wurtzite AlN, N-site C
functional: DFT-HSE06
remark: C_N(+4) may not be converged
transition level above valence band (+4/+1): 0.26 eV
transition level below conduction band (+4/+1): 5.33 eV

BaIn2Se4 in Fddd, Se on In's site, site 32h at 0.09 0.3 0.25
functional: r²SCAN+rVV10 with HSE06 band edges
remark: further charges may be stable
transition level above valence band (0/-1): 1.21 eV
transition level below conduction band (0/-1): 1.46 eV
transition level above valence band (-1/-3): 2.27 eV
transition level below conduction band (-1/-3): 0.40 eV

Y(CN<sub>2</sub>)F in P2<sub>1</sub>/m, No. 11, Y-site Zr
functional: r²SCAN with HSE06 band edges
transition level above valence band (+1/0): 3.25 eV
transition level below conduction band (+1/0): 1.30 eV
transition level above valence band (0/-1): 4.41 eV
transition level below conduction band (0/-1): 0.15 eV

α-Al<sub>2</sub>O<sub>3</sub> in R-3c, No. 167, defect pair of an O vacancy and an O vacancy
functional: DFT-r2SCAN
transition level above valence band (+4/+2): 2.13 eV
transition level above valence band (+2/+1): 2.88 eV
transition level above valence band (+1/0): 3.57 eV
transition level above valence band (0/-1): 6.32 eV
transition level above valence band (-1/-2): 6.83 eV

Sn5W8O22 in P63/m, S on O's site, site 2a at 0 0 0.25
functional: DFT-HSE06
transition level above valence band (+2/0): 0.27 eV
transition level below conduction band (+2/0): 2.09 eV

Sr<sub>5</sub>Mo<sub>2</sub>N<sub>7</sub> in P-1, No. 2, N vacancy, Wyckoff position 2i (0.47, 0.35, 0.42)
functional: DFT-HSE06
remark: further charges may be stable
transition level above valence band (+1/0): 1.73 eV
transition level below conduction band (+1/0): 0.36 eV

K<sub>3</sub>PaSn<sub>2</sub>S<sub>6</sub> in C2/m, No. 12, S vacancy, Wyckoff position 4i (0.26, 0, 0.71)
functional: DFT-HSE06
transition level above valence band (+2/+1): 0.88 eV
transition level below conduction band (+2/+1): 1.18 eV

α-quartz SiO2 in P3221, C on O's site next to interstitial H
functional: DFT-HSE06
transition level above valence band (+1/0): 1.59 eV
transition level below conduction band (+1/0): 6.19 eV
transition level above valence band (0/-1): 5.16 eV
transition level below conduction band (0/-1): 2.63 eV

BN in F-43m, S on N's site next to a vacancy of B
functional: DFT-HSE06
remark: S_N–v_B(0) has rearranged away from the named sites
transition level above valence band (+1/0): 0.77 eV
transition level below conduction band (+1/0): 5.03 eV
transition level above valence band (0/-1): 2.56 eV
transition level below conduction band (0/-1): 3.23 eV

HgZn2Te3 in Cc, Te on Hg's site
functional: r²SCAN+rVV10 with HSE06 band edges
transition level above valence band (+2/+1): 0.08 eV
transition level below conduction band (+2/+1): 1.36 eV
transition level above valence band (+1/0): 0.40 eV
transition level below conduction band (+1/0): 1.04 eV
transition level above valence band (0/-1): 1.09 eV
transition level below conduction band (0/-1): 0.35 eV

Na<sub>2</sub>MgSi<sub>5</sub>O<sub>12</sub> in P2/c, No. 13, O vacancy, Wyckoff position 4g (0.32, 0.02, 0.62)
functional: DD-RSH-CAM
transition level above valence band (+2/0): 5.63 eV
transition level below conduction band (+2/0): 3.81 eV
transition level above valence band (0/-1): 7.93 eV
transition level below conduction band (0/-1): 1.51 eV
transition level above valence band (-1/-2): 8.49 eV
transition level below conduction band (-1/-2): 0.95 eV

bixbyite In2O3 in Ia-3, W on In's site next to a vacancy of In
functional: DFT-r2SCAN
remark: the host may rearrange around W_In–v_In(+3)
transition level above valence band (+3/0): 0.43 eV

Sr<sub>2</sub>GaAlSe<sub>5</sub> in Cmc2<sub>1</sub>, No. 36, Ga vacancy
functional: r²SCAN+rVV10 with HSE06 band edges
remark: further charges may be stable
transition level above valence band (+3/+1): 0.47 eV
transition level below conduction band (+3/+1): 1.80 eV
transition level above valence band (+1/-1): 0.65 eV
transition level below conduction band (+1/-1): 1.62 eV
transition level above valence band (-2/-3): 1.60 eV
transition level below conduction band (-2/-3): 0.67 eV

NASICON-type RbZr<sub>2</sub>(PO<sub>4</sub>)<sub>3</sub>, O-site C, 36f (0.05, 0.21, 0.2)
functional: DFT-HSE06
remark: further charges may be stable
transition level above valence band (-1/-2): 4.76 eV
transition level below conduction band (-1/-2): 1.56 eV

K2UO4 in I4/mmm, Sr on K's site
functional: DFT-HSE06
transition level above valence band (+1/0): 3.15 eV
transition level below conduction band (+1/0): 0.77 eV

monoclinic HfO2 in P21/c, Sc on Hf's site next to Sr on Hf's site
functional: DFT-HSE06
remark: the host may rearrange around Sc_Hf–Sr_Hf(-1)
transition level above valence band (-1/-3): 1.69 eV
transition level below conduction band (-1/-3): 4.00 eV